| Compound | Symmetry | Case | Functional | Lowest q = 0 optical phonon frequency ν_opt (minus sign if imaginary) [1/cm] |
|---|---|---|---|---|
| rhombohedral InAu₃Sc₄ | R3̄m | P = 4.5 GPa | PET-OMat-S (machine-learned potential) | 30.78 |